| compound | space group | theory | result |
|---|---|---|---|
| orthorhombic Mg₅Zn | Amm2 | r2SCAN meta-GGA | avg. Bader charge (Zn) -2.28 e |
| cubic Ti₆PtSn | Pm3̄ | r2SCAN meta-GGA | avg. Bader charge (Ti) 0.77 e; avg. Bader charge (Pt) -2.84 e; avg. Bader charge (Sn) -1.75 e |
| HfAu3 | Pmmn | r2SCAN meta-GGA | avg. Bader charge (Hf) 1.96 e; avg. Bader charge (Au) -0.65 e |
| monoclinic PtTeS | C2/m | r²SCAN+rVV10 | avg. Bader charge (Pt) -0.01 e; avg. Bader charge (Te) 0.42 e; avg. Bader charge (S) -0.41 e |
| LaZrSb | P4/nmm | r²SCAN+rVV10 | avg. Bader charge (La) 1.17 e; avg. Bader charge (Zr) 0.65 e; avg. Bader charge (Sb) -1.82 e |
| Cr6Ni16Si7 | Fm-3m | r2SCAN meta-GGA | avg. Bader charge (Cr) 0.83 e; avg. Bader charge (Ni) -0.49 e; avg. Bader charge (Si) 0.41 e |
| tetragonal Na₃Tl₅ | I4/mmm | r2SCAN meta-GGA | avg. Bader charge (Na) 0.77 e; avg. Bader charge (Tl) -0.46 e |
| tetragonal MgV₂Pd₉ | P4/mmm | r2SCAN meta-GGA | avg. Bader charge (Mg) 1.61 e; avg. Bader charge (V) 1.29 e; avg. Bader charge (Pd) -0.47 e |
| orthorhombic IBr | Cmcm | r²SCAN+rVV10 | avg. Bader charge (I) 0.23 e; avg. Bader charge (Br) -0.23 e |
| cubic MnNbF₆ | Fm3̄m | r²SCAN+U | avg. Bader charge (Mn) 1.71 e; avg. Bader charge (Nb) 2.76 e; avg. Bader charge (F) -0.74 e |
| hexagonal LaPtCu | P6̄m2 | r2SCAN meta-GGA | avg. Bader charge (La) 1.62 e; avg. Bader charge (Pt) -1.35 e; avg. Bader charge (Cu) -0.28 e |
| tetragonal Fe₂Zn₃ | I4/mmm | r2SCAN meta-GGA | avg. Bader charge (Fe) 0.11 e; avg. Bader charge (Zn) -0.07 e |
| Hf3Ru4Zn | P4/mmm | r2SCAN meta-GGA | avg. Bader charge (Hf) 1.57 e; avg. Bader charge (Ru) -1.23 e; avg. Bader charge (Zn) 0.22 e |
| tetragonal Ni₅PdSbTe₂ | I4mm | r2SCAN meta-GGA | avg. Bader charge (Ni) -0.02 e; avg. Bader charge (Pd) -0.18 e; avg. Bader charge (Sb) 0.28 e; avg. Bader charge (Te) 0.00 e |
| orthorhombic Sr₂Au₃Sn | Pmm2 | r2SCAN meta-GGA | avg. Bader charge (Sr) 1.44 e; avg. Bader charge (Au) -0.89 e; avg. Bader charge (Sn) -0.20 e |
| In3TiBr6 | P21/c | r²SCAN+U+rVV10 | avg. Bader charge (In) 0.75 e; avg. Bader charge (Ti) 1.79 e; avg. Bader charge (Br) -0.67 e |
| orthorhombic Pt₃Zn₅ | Cmmm | r2SCAN meta-GGA | avg. Bader charge (Pt) -0.83 e; avg. Bader charge (Zn) 0.50 e |
| orthorhombic Y₂AlSe | Cmcm | r2SCAN meta-GGA | avg. Bader charge (Y) 1.57 e; avg. Bader charge (Al) -1.54 e; avg. Bader charge (Se) -1.60 e |
| Eu5Pt4 | Pnma | r2SCAN meta-GGA | avg. Bader charge (Eu) 1.27 e; avg. Bader charge (Pt) -1.59 e |
| hexagonal CrVSe₄ | P6̄m2 | r²SCAN+rVV10 | avg. Bader charge (Cr) 1.14 e; avg. Bader charge (V) 1.36 e; avg. Bader charge (Se) -0.62 e |
| triclinic CuMgMn₄O₈ | P1 | r²SCAN+U | avg. Bader charge (Cu) 1.20 e; avg. Bader charge (Mg) 1.75 e; avg. Bader charge (Mn) 1.79 e; avg. Bader charge (O) -1.27 e |
| tetragonal Zr₃Pd₂Zn | P4/mmm | r2SCAN meta-GGA | avg. Bader charge (Zr) 1.35 e; avg. Bader charge (Pd) -1.52 e; avg. Bader charge (Zn) -1.02 e |
| NbRu2Cu | P4/mmm | r2SCAN meta-GGA | avg. Bader charge (Nb) 1.30 e; avg. Bader charge (Ru) -0.56 e; avg. Bader charge (Cu) -0.19 e |
| RbTlTe5 | Cm | r²SCAN+rVV10 | avg. Bader charge (Rb) 0.78 e; avg. Bader charge (Tl) 0.50 e; avg. Bader charge (Te) -0.26 e |